Al₂Ga₅N₇ in #44 | PBEsol | static permittivity 10
WCaSrO₅ in #1 | PBEsol | static permittivity 9
CuAg3Al4O8 in R-3m | r2SCAN+D4 | static permittivity 10
BiSnCs in #186 | PBEsol (remark: doubtful) | static permittivity 26
YTaN2O in Pmc21 | PBEsol | static permittivity 26
Ba3RaF8 in Pm-3m | r2SCAN+D3(BJ) | static permittivity 8
Ga₂TlCs₃O₆ in #12 | PBEsol | static permittivity 20
SnSiGe₂Se₈ in #5 | PBEsol | static permittivity 11